Computed values

Task: estimate the LAK result for Y₂Mn₂FeCoGe₄ (No. 21) (remark: doubtful: it includes the strain energy of another functional's geometry).
Answer: mixing enthalpy with respect to I4̄m2 YMnFeGe₂ and I4̄m2 YMnCoGe₂ -2.225 meV atom⁻¹